Calculated properties

Within HLE17, HfAg$_2$SO$_6$ [Fm$\bar{3}$m] (under 10 GPa) is found to have a calculated band gap of 3.04 eV.
TeO2 [C2] was studied in rev-vdW-DF2, where its density equals 5.844 g/cm³, its mean distance to the nearest neighbour equals 1.932 Å, its lattice constant a equals 7.225 Å, its lattice constant b equals 4.678 Å, its lattice constant c equals 5.384 Å and its β of the conventional cell equals 94.45 °. In experiments on TeO2 (paratellurite, P41212), the density is 5.9 g/cm³ (single crystal, 293 K).
Within DFT (r2SCAN), AlFe$_2$Mn [P4/mmm] (remark: doubtful) is found to have a bulk modulus of 152 GPa.
Within WC, CuNi [C2] is found to have a volume of 10.8 Å³/atom.
GeCoSi [Pnma] was studied in DFT-PBEsol, where its formation energy equals -0.20 eV/atom.
Within GFN1-xTB (tight binding), ordered Ge$_{0.875}$Si$_{0.125}$ [P$\bar{4}$m2] ((001)-plane biaxial strain: -0.8%) is found to have an energy relative to the unstrained cell of 1.024 meV/atom and a mean in-plane stress, positive in tension of -0.874 GPa.
Within r2SCAN+D3(BJ), Ni$_2$VTe$_6$ [C2/m] (under 1.5 GPa) is found to have a magnetic moment of 0.21 μB/atom.
Within r2SCAN+D4, In$_5$La$_4$Se$_{13}$ [Pbam] is found to have a formation energy of -1.43 eV/atom.
GaU [Cmmm] (relaxed from Cmmm) was studied in DFT (r2SCAN), where its density of states within about 0.4 eV of the Fermi level equals 1.239 states/eV per atom and its spin polarisation near the Fermi level equals -1.55 %.
Within TPSS, CsPO$_2$ [P3$_1$21] is found to have a calculated band gap of 3.12 eV.
Within revPBE0, Bi$_4$Pt$_4$Zr$_2$Hf [I$\bar{4}$2m] is found to have a calculated smallest direct gap of 1.723 eV.
Within HSE06+D3(BJ), C$_{10}$H$_8$I$_2$N$_2$Pt [C2/c] (under 4 GPa) (remark: doubtful) is found to have an electron effective mass of 2.36 m_e.
CuKCs$_4$O$_2$S [P4/mmm] was studied in DFT-PBEsol, where its elastic constant C33 equals 55.71 GPa, its elastic constant C44 equals 4.66 GPa, its Poisson's ratio (Hill average) equals 0.343, its longitudinal speed of sound in a polycrystal equals 2.941 km/s, its transverse speed of sound in a polycrystal equals 1.439 km/s and its elastic Debye temperature equals 150.5 K.
Within DFT (r2SCAN), BeAg2GeSe4 [Ama2] is found to have a volume of 23.5 Å³/atom.
ScSb$_3$Se$_6$ [R$\bar{3}$m] was studied in MACE-MPA-0 (machine-learned potential) (remark: doubtful: it includes the strain energy of another functional's geometry), where its formation energy equals -0.60 eV/atom.
Within DFT-PBEsol, PdFeO2 [R-3m] is found to have a magnetic moment of 0.26 μB/atom.